Calculated properties

According to r2SCAN, K$_3$Li$_2$F$_7$ in P2/m, no. 10 has a net moment of 0.2 μB/atom. According to r2SCAN, HoTmO$_2$(CN$_2$) in P3m1, no. 156 has a hole mass (in the ab plane) of 2.6 m_e and a hole mass (along c) of 3.7 m_e. According to r²SCAN+U, CrV$_2$O$_7$ in Pa$\bar{3}$, no. 205 has an energy of formation of -2.2 eV/atom. At the r2SCAN level, W5NiIr4 in P4/mmm shows a bulk modulus of 342 GPa.